Calculated properties

| Formula | Symmetry | System | Functional | Remark | Result |
|---|---|---|---|---|---|
| EuGe2-type barium disilicide | - | neutral Ba-on-Si antisite, 54-atom cell, Si-rich | r2SCAN+rVV10 | - | defect formation enthalpy ΔHf 4.4 eV |
| OsTlOCl4 | C2/m | 2D sheet, 1 layer | r2SCAN | doubtful: it includes the strain energy of another functional's geometry | formation energy from the elements -0.9 eV atom⁻¹ |
| Sc4HfAl2 | R-3m | - | MS0 | doubtful: it includes the strain energy of another functional's geometry | formation energy from the elements -0.2 eV atom⁻¹ |
| chalcopyrite zinc tin arsenide | I-42d | Mo substituting for Sn, 1 in 8 | PBEsol | - | substitutional energy 2.1 eV |
| RhGeTe(100) | Pbca | 9.5 Å film | r2SCAN | - | conduction band minimum below the vacuum level 4.8 eV |
| 2H-tantalum(IV) sulfide | - | As substituting for Ta, 1 in 8 | optB86b-vdW | doubtful: it includes the strain energy of another functional's geometry | substitutional energy 4.3 eV |
| Co2FeSi | Fm-3m | - | PBEsol+DMFT | - | max. long-lived d moment (PM state) 2.481 μ_B; largest instantaneous d-shell magnetic moment 2.695 μ_B |
| InBiO2(10-10) | P63/mmc | 11.6 Å film | PET-OMat-S (machine-learned potential) | - | surface formation energy 0.5 J m-2 |
| GeSb4Se4 | P-3m1 | As substituting for Ge, 1 in 4 | r2SCAN+rVV10 | - | unit-cell parameter a 4.099 Å; length of lattice vector c 16.70 Å; ⟨d⟩ from the doped site to its 6 NNs 2.792 Å; per-atom volume change ΔV/V0 -0.386 % |
| NaRhS2(11-20) | P-3m1 | 7.2 Å film | LDA | doubtful: it includes the strain energy of another functional's geometry | surface formation energy 1.2 J m-2 |
| Ag7In6(10-11) | R-3m | 14.4 Å film | HSE06 | - | work function 4.1 eV |
| HfTiIr2Co2Zn2 | P-4m2 | neutral Zn-on-Hf antisite, 32-atom cell, from the pure elements | r2SCAN+SOC | doubtful: it includes the strain energy of another functional's geometry | defect formation enthalpy ΔHf 2.0 eV |
| Y5Bi4S(110) | I4/m | 20.4 Å film | PET-OMat-S (machine-learned potential) | - | surface formation energy 0.7 J m-2 |
| Ni2AuIn | P4/mmm | Ag substituting for Au, 1 in 8 | r2SCAN | doubtful: the average over energy may be far from the value at the Fermi level itself, and can even change the other way | near-Fermi-level density of states (DOS, window half-width ≈ 0.4 eV) 0.543 states/eV per atom |
| TaCrGe(10-10) | P-62m | 5.8 Å film | r2SCAN | - | surface formation energy 2.2 J m-2 |
| IrInO4(001) | P2/c | 7.9 Å film | LDA (VWN) | - | near-Fermi-level density of states (DOS, window half-width ≈ 0.2 eV) 0.698 states/eV per atom |